Simulation summary

Within ωB97M-V/SMD//B3LYP-D4, the aqueous cleavage of the Ti-N bond of Ti(OH)3-NHTi(OH)3 (a cluster model of the oxidised surface of a nitride of Ti) by acid hydrolysis with H3O⁺ (3 further explicit waters, etchant at 1 mol/L, hydrolysis) (remark: this method missed its lab check; the metal has fewer neighbors than in many solids, so may react far more easily than its film; the metal may hold too few waters; ωB97M-V's barriers on metals are below measured ones; forms with a further bridge, which can be much lower, were left out) is found to have a contribution of the gas-phase electronic energy to Δ‡G at T = 25 °C of 43.2 kJ mol⁻¹, a continuum solvation contribution to ΔG‡ at 25 °C of -0.5 kJ mol⁻¹, a zero-point energy contribution to the Gibbs free energy of activation at 25 °C of -11.8 kJ mol⁻¹, a thermal enthalpy term in the activation free energy at 25 °C of 5.3 kJ mol⁻¹ and an entropic component of the activation free energy (−TΔS, 25 °C) of -11.8 kJ mol⁻¹.